## 2H-copper aluminum oxide, phosphorus-for-oxygen substitution, site fraction 1/16
r²SCAN results
a-axis length: 2.875 Å
unit-cell parameter c: 11.62 Å
doped-site bond distance d_avg, averaged over the 4 nearest neighbours: 2.221 Å
ΔV_atom/V_atom: 5.005 %

## triclinic Ti₂PdS₆ (P1̄), sheet, 3L
optB88-vdW results
EA: 5.34 eV